{"formula": "TlMnF6", "sg": "P-1, #2", "xc": "r2SCAN+U", "electrons per atom (filled shells, F 2p)": 5.6, "band centre from the valence band top (filled shells, F 2p) [eV]": -3.29}
{"formula": "Ti13Ir8Al9", "sg": "R3m, #160", "xc": "r²SCAN", "electrons per atom (filled shells, Ti 3d)": 2.9, "band centre from the Fermi level (filled shells, Ti 3d) [eV]": -2.17, "electrons per atom (filled shells, Ir 5d)": 8.0, "band centre from the Fermi level (filled shells, Ir 5d) [eV]": -3.80, "electrons per atom (filled shells, Al 3p)": 2.5, "band centre from the Fermi level (filled shells, Al 3p) [eV]": -3.53}
{"formula": "UCr2Al20", "sg": "Fd-3m, #227", "xc": "r²SCAN", "electrons per atom (filled shells, U 6d)": 3.2, "band centre from the Fermi level (filled shells, U 6d) [eV]": -3.35, "electrons per atom (filled shells, U 5f)": 3.2, "band centre from the Fermi level (filled shells, U 5f) [eV]": -0.64, "electrons per atom (filled shells, Cr 3d)": 5.6, "band centre from the Fermi level (filled shells, Cr 3d) [eV]": -2.20}
{"formula": "Ca7PoBr12", "sg": "R-3, #148", "xc": "r2SCAN+rVV10", "electrons per atom (filled shells, Po 6p)": 5.4, "band centre from the valence band top (filled shells, Po 6p) [eV]": -0.37, "electrons per atom (filled shells, Br 4p)": 5.7, "band centre from the valence band top (filled shells, Br 4p) [eV]": -2.04}
{"formula": "Cs3Ca2PaS6", "sg": "C2/m, #12", "xc": "r2SCAN+rVV10", "electrons per atom (filled shells, Cs 5p)": 6.0, "band centre from the valence band top (filled shells, Cs 5p) [eV]": -7.72, "electrons per atom (filled shells, Pa 6d)": 2.8, "electrons per atom (filled shells, Pa 5f)": 1.7, "band centre from the valence band top (filled shells, Pa 5f) [eV]": -0.61, "electrons per atom (filled shells, S 3p)": 5.0}
{"formula": "RbUO3Cl", "sg": "P21/m", "xc": "r²SCAN", "electrons per atom (filled shells, O 2p)": 4.4, "band centre from the valence band top (filled shells, O 2p) [eV]": -2.55, "electrons per atom (filled shells, Cl 3p)": 5.5, "band centre from the valence band top (filled shells, Cl 3p) [eV]": -1.67}
{"formula": "Ba2Pd5Zn12", "sg": "R-3m", "xc": "r²SCAN", "electrons per atom (filled shells, Ba 5p)": 6.0, "band centre from the Fermi level (filled shells, Ba 5p) [eV]": -13.53, "electrons per atom (filled shells, Pd 4d)": 9.6, "band centre from the Fermi level (filled shells, Pd 4d) [eV]": -3.15, "electrons per atom (filled shells, Zn 3d)": 10, "band centre from the Fermi level (filled shells, Zn 3d) [eV]": -7.45}
{"formula": "UCrB4", "sg": "Pbam", "xc": "r²SCAN", "electrons per atom (filled shells, U 6d)": 2.8, "band centre from the Fermi level (filled shells, U 6d) [eV]": -4.45, "electrons per atom (filled shells, U 5f)": 2.8, "band centre from the Fermi level (filled shells, U 5f) [eV]": -1.18, "electrons per atom (filled shells, Cr 3d)": 4.9, "band centre from the Fermi level (filled shells, Cr 3d) [eV]": -2.55}
{"formula": "LaGaSb2", "sg": "P6/mmm, #191", "xc": "r2SCAN+rVV10", "electrons per atom (filled shells, La 5d)": 2.1, "band centre from the Fermi level (filled shells, La 5d) [eV]": -2.49, "electrons per atom (filled shells, La 4f)": 0.2, "band centre from the Fermi level (filled shells, La 4f) [eV]": -1.37, "electrons per atom (filled shells, Ga 4s)": 1.1, "band centre from the Fermi level (filled shells, Ga 4s) [eV]": -6.47}
{"formula": "Cs3InS3", "sg": "C2/m, #12", "xc": "r2SCAN+rVV10", "electrons per atom (filled shells, Cs 5p)": 5.9, "band centre from the valence band top (filled shells, Cs 5p) [eV]": -7.72, "electrons per atom (filled shells, In 5s)": 0.9, "band centre from the valence band top (filled shells, In 5s) [eV]": -5.50, "electrons per atom (filled shells, In 5p)": 1.6, "electrons per atom (filled shells, S 3p)": 5.1}
{"formula": "NaSrCuS2", "sg": "P2/c, #13", "xc": "r²SCAN", "electrons per atom (filled shells, Cu 3d)": 9.7, "band centre from the valence band top (filled shells, Cu 3d) [eV]": -1.52, "electrons per atom (filled shells, S 3p)": 5.3, "band centre from the valence band top (filled shells, S 3p) [eV]": -2.06}
{"formula": "Na3La2NpSe6", "sg": "C2/m, #12", "xc": "r2SCAN+rVV10", "electrons per atom (filled shells, Se 4p)": 4.8, "band centre from the valence band top (filled shells, Se 4p) [eV]": -2.35}
{"formula": "KRhCdH6", "sg": "P312, #149", "xc": "r²SCAN", "electrons per atom (filled shells, H 1s)": 1.3, "band centre from the valence band top (filled shells, H 1s) [eV]": -2.75}
{"formula": "CeIrGe3", "sg": "I4mm, #107", "xc": "r²SCAN", "electrons per atom (filled shells, Ce 5d)": 2.1, "band centre from the Fermi level (filled shells, Ce 5d) [eV]": -3.30, "electrons per atom (filled shells, Ce 4f)": 1.2, "band centre from the Fermi level (filled shells, Ce 4f) [eV]": -0.56, "electrons per atom (filled shells, Ir 5d)": 8.1, "band centre from the Fermi level (filled shells, Ir 5d) [eV]": -3.51}
{"formula": "ScPd2In2", "sg": "P-3m1, #164", "xc": "r²SCAN", "electrons per atom (filled shells, Sc 3d)": 1.7, "band centre from the Fermi level (filled shells, Sc 3d) [eV]": -2.41, "electrons per atom (filled shells, Pd 4d)": 9.3, "band centre from the Fermi level (filled shells, Pd 4d) [eV]": -3.50, "electrons per atom (filled shells, In 5s)": 1.1, "band centre from the Fermi level (filled shells, In 5s) [eV]": -5.98}
{"formula": "Pd8AuP2", "sg": "C2/m, #12", "xc": "r²SCAN", "electrons per atom (filled shells, Pd 4d)": 9.2, "band centre from the Fermi level (filled shells, Pd 4d) [eV]": -2.94, "electrons per atom (filled shells, Au 5d)": 9.7, "band centre from the Fermi level (filled shells, Au 5d) [eV]": -3.86, "electrons per atom (filled shells, P 3p)": 3.4, "band centre from the Fermi level (filled shells, P 3p) [eV]": -5.63}